{"formula": "amorphous SiO2 slab bearing 4.1 OH per square nanometer of surface", "case": "band of the skeletal bend at Si bonded to C and three O (the lower in wavenumber of 2 such; 2 modes per cell) at the reacting site after the step O-H* + SiPh(OMe)3 → O-SiPh(OMe)2* + MeOH, 1.5 nm² cell", "xc": "rev-vdW-DF2", "remark": "not checked against measurements; one small patch, and a learned potential made the glass; the product may have lower forms; less sure, as it couples to atoms that were held", "integrated IR absorption intensity per cell, polarised along the surface normal [km/mol]": 22}